Calculations on Al(EtCp)(CH3)2 adsorbed on Al/Co-terminated CoAl(110) with optB88-vdW//rev-vdW-DF2 (remark: the same calculation in rev-vdW-DF2 missed its lab check; some starts fell apart, so it may be short-lived) yield an adsorption energy (negative values indicate binding) of -2.42 eV and a reaction energy of formation from solid aluminum, gaseous CH₄ and gaseous H₂ of 5.58 eV.

With transition-state theory on ωB97M-V//r2SCAN+rVV10, we obtain for the reaction PhCOOH → C7H5O2* + H* (by O-H scission, opening one of the surface's Si-O bonds; PhCOOH = benzoic acid) on SiOCH, modeled as methylated amorphous SiO₂ with 2.8 Si-CH₃ and 1.4 OH per nm² (supercell area 1.45 nm², p_gas = 10 Pa) (remark: r2SCAN+rVV10 missed its lab check on sticking probabilities; one patch of a glass that a learned potential made; the slab may have a lower form; with estimated vibrations) a log10 k_fwd (k_fwd in s⁻¹, adsorbed reactant) at 250 °C of -4.0.

With scalar-relativistic Hartree-Fock, we obtain for an isolated system of one neutral platinum atom and one neutral lead atom (ΔE = E_pair − ΣE_atom, lowest electronic state identified) (remark: not checked against measurements; lacks spin-orbit coupling, which matters here) an interaction energy at a separation of 2 Å of 3.401 eV and an interaction energy at a separation of 2.2 Å of 0.448 eV.

Calculations on a Ga atom (bonded to 4 O; 3.65 Å from the defect) at interstitial H (charge +1; as a hydroxyl; nearest metals Ga at 2.4 Å, Ga at 2.6 Å, In at 2.7 Å, Ga at 2.9 Å and Ga at 3.6 Å) in a-InGaO (In:Ga = 1:5) with LAK on r2SCAN geometries (remark: such values missed their lab check; a learned potential made the glass) yield a NQCC C_Q for Ga-71 of 17.4 MHz.